{"compound": "MoCrC", "space_group": "P3m1", "system": "neutral Cr vacancy, 27-atom cell", "method": "DFT (LDA)", "density of states N(E) averaged over approximately EF ± 0.4 eV [states/eV per atom]": 0.681}
{"compound": "RbNaZnS2", "space_group": "C2/c", "method": "MS1", "remark": "doubtful: it includes the strain energy of another functional's geometry", "formation energy from the elements [eV atom⁻¹]": -1.09}
{"compound": "Sc3ZnAl3Si2", "space_group": "P-62m", "method": "MACE-MPA-0 (machine-learned potential)", "lowest zone-center optical phonon frequency (negative if imaginary) [cm^-1]": 131.6}
{"compound": "TiTaMnIr", "system": "(110) film, about 9 Å thick, with Co for the outermost Ir", "method": "DFT-r2SCAN", "remark": "doubtful", "vacuum work function [eV]": 4.28}